- Al3As2Sb (space group Imm2): PET-OMat-S (machine-learned potential) bulk modulus B0 60 GPa
- Ag2PbSiTe4 (space group I-42m): MACE-MPA-0 (machine-learned potential) bulk modulus B0 30 GPa
- SnSi₅ (space group Imm2, #44): DFT (PBEsol) bulk modulus B0 82 GPa
- CuPt-ordered GaAlAs2 (space group R3m): DFT (PBEsol) bulk modulus B0 65 GPa
- In₂Pd₂MgBa (space group P3̄m1, #164): HSE06 hybrid DFT bulk modulus B0 51 GPa
- NbYS₄ (space group C2/c, #15): MACE-MPA-0 (machine-learned potential) bulk modulus B0 57 GPa
- VHfS₂Te₂ (space group P3̄m1, #164): rVV10 bulk modulus B0 41 GPa
- MnV₂Ta (space group Immm, #71): MACE-MPA-0 (machine-learned potential) bulk modulus B0 204 GPa
- BaEu4Ca (space group P4/mmm): SevenNet-0 (machine-learned potential) bulk modulus B0 13 GPa
- Rh₂WMg (space group P4/mmm, #123): WC bulk modulus B0 178 GPa
- CsHSe (space group Pm, #6): r²SCAN+rVV10 bulk modulus B0 16 GPa
- Cu₃Ni₂Ag (space group P6/mmm, #191): PET-OMat-S (machine-learned potential) bulk modulus B0 134 GPa